First-principles data

Crystal	Case	Method	Remark	Lowest harmonic frequency in the band [cm-1]	ν̃_harm of the band's highest-wavenumber component [cm-1]
α-cristobalite SiO2(101) surface with 4.9 single silanol groups per nm²	band of the skeletal bend at CH bonded to two C and Ru (mixed with the antisymmetric Ru-C stretch of CH bonded to two C and Ru; the lower in wavenumber of 2 such; 2 modes per cell) at the reacting site before the step O-Ru(C5H5)* + HCOOH → O-Ru(O2CH)* + CpH (earlier: RuCp2 binds at O-H and loses Cp as CpH), cell area 1.6 nm²	r2SCAN+rVV10	such values missed their lab check in r2SCAN+rVV10	577	587